With LDA, we obtain for fresnoite (Ba2TiSi2O8) (-2.25% biaxial (100) strain at constant perpendicular cell length) a ⟨σ∥⟩ (tension positive) of -5.114 GPa.
Calculations on ordered CdS0.5Te0.5 in Cm (+3% biaxial (010) strain at constant perpendicular cell length) with r2SCAN yield a ⟨σ∥⟩ (tension positive) of 2.901 GPa.
With PBE, we obtain for YCd4PO4 in P4/mmm (+2.4% biaxial (001) strain at constant perpendicular cell length) a ⟨σ∥⟩ (tension positive) of 4.793 GPa.
Calculations on CoNiO2 in P2/m ((010)-plane biaxial strain: -3%) with PBE yield a ⟨σ∥⟩ (tension positive) of -7.642 GPa.
Calculations on sphalerite-type CdTe ((001)-plane biaxial strain: -1.5%) with PBEsol yield a ⟨σ∥⟩ (tension positive) of -0.618 GPa.
With PBEsol, we obtain for Ge4ScBi3Te10 in Pm (+1.5% biaxial (001) strain at constant perpendicular cell length) a ⟨σ∥⟩ (tension positive) of 1.559 GPa.
With PBEsol, we obtain for Cu6SeS5 in Cm ((010)-plane biaxial strain: -0.8%) (remark: doubtful) a ⟨σ∥⟩ (tension positive) of -1.091 GPa.
Calculations on NbZr3O8 in P-4m2 (-3% biaxial strain in the (001) plane) with PBEsol yield a ⟨σ∥⟩ (tension positive) of -18.93 GPa.
With PBEsol, we obtain for ordered Ge0.5Si2.5N4 in Pm ((001)-plane biaxial strain: -1%) a ⟨σ∥⟩ (tension positive) of -4.504 GPa.
Calculations on In2Ga3AlSb6 in Pmm2 ((100)-plane biaxial strain: -1.2%) with PBEsol yield a ⟨σ∥⟩ (tension positive) of -1.080 GPa.
Calculations on V2HfTa2C5 in Immm (+1.6% biaxial (010) strain at constant perpendicular cell length) with r2SCAN yield a ⟨σ∥⟩ (tension positive) of 11.02 GPa.
Calculations on Sc5In2N7 in C2/m (-2.25% biaxial strain in the (001) plane) with r2SCAN yield a ⟨σ∥⟩ (tension positive) of -11.01 GPa.
With PBE, we obtain for LaCuOSe in P4/nmm ((110)-plane biaxial strain: -1%) (remark: doubtful) a ⟨σ∥⟩ (tension positive) of -1.312 GPa.
With optB86b-vdW, we obtain for AuCu3-type ThSn3 in Pm-3m (-3% biaxial strain in the (001) plane) a ⟨σ∥⟩ (tension positive) of -2.642 GPa.
Calculations on pyrochlore Cd2Ta2O7 ((001)-plane biaxial strain: -3%) with PBEsol yield a ⟨σ∥⟩ (tension positive) of -9.516 GPa.
With PBEsol, we obtain for ordered CsGeBr1.5I1.5 in Cm ((001)-plane biaxial strain: -2.4%) a ⟨σ∥⟩ (tension positive) of -1.124 GPa.
With r2SCAN, we obtain for ordered Cd0.1Zn0.9 in Amm2 ((001)-plane biaxial strain: +1.5%) a ⟨σ∥⟩ (tension positive) of 1.704 GPa.
With PBE, we obtain for BaZnO2 in P3_121 (+1.5% biaxial (0001) strain at constant perpendicular cell length) a ⟨σ∥⟩ (tension positive) of 2.673 GPa.
With PBEsol, we obtain for ordered PtRuGe0.5Si1.5 in Pm ((001)-plane biaxial strain: +1.5%) a ⟨σ∥⟩ (tension positive) of 4.437 GPa.
Calculations on Zr2TiGeO8 in Cm ((100)-plane biaxial strain: +3%) with r2SCAN yield a ⟨σ∥⟩ (tension positive) of 5.619 GPa.
With rev-vdW-DF2, we obtain for MoSeTe in P-6m2 ((0001)-plane biaxial strain: -2%) a ⟨σ∥⟩ (tension positive) of -3.929 GPa.
Calculations on AgAu2N in P4/mmm ((001)-plane biaxial strain: +0.5%) with PBE yield a ⟨σ∥⟩ (tension positive) of 1.144 GPa.
Calculations on Ga5BAs6 in P3m1 (+3% biaxial (10-10) strain at constant perpendicular cell length) with PBEsol yield a ⟨σ∥⟩ (tension positive) of 4.822 GPa.
Calculations on Ba2TiSnO6 in P4mm ((001)-plane biaxial strain: +2%) with PBE yield a ⟨σ∥⟩ (tension positive) of 5.035 GPa.
With PBEsol, we obtain for InAl2N3 in Cm (+3% biaxial (010) strain at constant perpendicular cell length) a ⟨σ∥⟩ (tension positive) of 11.31 GPa.
With LDA, we obtain for ordered Ba0.5Sr0.25Ca0.25TiO3 in I4/mmm ((110)-plane biaxial strain: -2%) a ⟨σ∥⟩ (tension positive) of -8.687 GPa.
With PBEsol, we obtain for AuAgSn8 in C222 ((001)-plane biaxial strain: +1.5%) a ⟨σ∥⟩ (tension positive) of 0.931 GPa.
Calculations on CdZn5O6 in Cm ((100)-plane biaxial strain: +2.4%) with LDA yield a ⟨σ∥⟩ (tension positive) of 5.298 GPa.
Calculations on alpha-Si3N4 ((11-20)-plane biaxial strain: +2.4%) with PBE yield a ⟨σ∥⟩ (tension positive) of 10.40 GPa.
With PBEsol, we obtain for Ge2BiSbTeSe4 in Cm ((100)-plane biaxial strain: -2.4%) a ⟨σ∥⟩ (tension positive) of -3.139 GPa.
Calculations on ordered Ge1.5Si1.5N4 in R3 ((10-10)-plane biaxial strain: +2.4%) with PBE yield a ⟨σ∥⟩ (tension positive) of 10.01 GPa.
Calculations on MgRuSn4 in I4/mcm (+2.4% biaxial (001) strain at constant perpendicular cell length) with PBE yield a ⟨σ∥⟩ (tension positive) of 3.793 GPa.